{"formula": "(110)-oriented Hf4MnFe3 surface", "sg": "P4/mmm, #123", "case": "11.0-Å-thick slab", "xc": "DFT-PBEsol", "average DOS within approximately ±0.2 eV of the Fermi level [states/eV per atom]": 0.799, "spin polarization near the Fermi level [%]": -42.51, "maximum local spin moment [Bohr magnetons]": 2.760}